DFT results

Task: estimate the DFT (LDA) result for an YScSe2(11-20) slab (space group R3m) (5.7 Å film) (remark: doubtful: it includes the strain energy of another functional's geometry).
Answer: surface energy 1.16 J m-2

Task: estimate the DFT-PBEsol result for the (100) surface of B5P2AsSb2 (space group C2) (7.7 Å film).
Answer: surface energy 1.81 J m-2

Task: estimate the HSEsol result for an Y4ZnAl3(110) slab (space group P4/mmm) (12.4 Å film) (remark: doubtful: it includes the strain energy of another functional's geometry).
Answer: surface energy 1.28 J m-2

Task: estimate the DFT-r2SCAN result for an ordered Hf0.5Zr0.375Ti0.125(010) slab (space group Pmn2_1) (12.6 Å film).
Answer: surface energy 2.01 J m-2

Task: estimate the DFT-r2SCAN result for the (100) surface of HfIr2In (space group I4/mmm) (6.4 Å film).
Answer: surface energy 2.15 J m-2

Task: estimate the DFT-r2SCAN result for a HgAsP(11-20) slab (space group R3m) (7.0 Å film).
Answer: surface energy 0.39 J m-2

Q: What does BLYP give for a ScNbSi(100) slab (space group P4/nmm) (9.6 Å film) (remark: doubtful: it includes the strain energy of another functional's geometry)?
A: The surface energy is 1.63 J m-2.

Q: What does MEAM (force field) give for the (110) surface of TiCo8 (space group I4/mmm) (10.5 Å film)?
A: The surface energy is 2.24 J m-2.

Task: estimate the DFT-HSE06 result for the (100) surface of YSc2N3 (space group P4/nmm) (9.8 Å film).
Answer: surface energy 2.44 J m-2

Q: What does DFT-PBEsol give for a KRuTeO6(11-20) slab (space group P312) (7.8 Å film) (remark: not the ground state; doubtful)?
A: The surface energy is 0.40 J m-2.

Task: estimate the r²SCAN+rVV10 result for a (110)-oriented surface of zinc oxide (ZnO) (space group I4cm) (13.5 Å film) (remark: doubtful: it includes the strain energy of another functional's geometry).
Answer: surface energy 1.21 J m-2

Task: estimate the DFT-PBEsol result for a CaAuP(11-20) slab (space group P6_3/mmc) (8.5 Å film).
Answer: surface energy 0.99 J m-2

Q: What does DFT-HSE06 give for the (101) surface of Ag7Cu3 (space group P4/mmm) (8.4 Å film) (remark: doubtful: it includes the strain energy of another functional's geometry)?
A: The surface energy is 1.05 J m-2.

Q: What does PET-MAD-S 1.6 (machine-learned potential) give for a Bi3SbS6(110) slab (space group Cmc2_1) (8.5 Å film)?
A: The surface energy is 0.17 J m-2.

Task: estimate the SG4 result for a CaLa2ZrO6(010) slab (space group P2_1/c) (12.0 Å film) (remark: doubtful: it includes the strain energy of another functional's geometry).
Answer: surface energy 0.96 J m-2

Q: What does DFT-HSE06 give for the (010) surface of Ru2Co3Ni2 (space group Cm) (8.9 Å film) (remark: doubtful: it includes the strain energy of another functional's geometry)?
A: The surface energy is 1.92 J m-2.